{"compound": "Ba3Mg2Cu2Bi4", "space_group": "P-3m1", "method": "Hartree-Fock", "computed band gap [eV]": 4.97}